Simulation summary

crystal & space group & functional & mixing energy relative to HgZnO₂ and HgSrO₂ in the R3̄m structure [meV per atom] \\
\hline
Hg₄Sr₃ZnO₈ & R3̄m, rhombohedral & MACE-MPA-0+D3(BJ) (machine-learned potential) & 63.45 \\